First-principles data

| Compound | Theory | Remark | Formation energy (against Ru(s), CH4(g) and H2(g)) [eV] |
|---|---|---|---|
| Ru(cyclo[CCHCHCHCH])Cp adsorbed on Ru(0001) | optB88-vdW//rev-vdW-DF2 | the same calculation in rev-vdW-DF2 missed its lab check | 9.07 |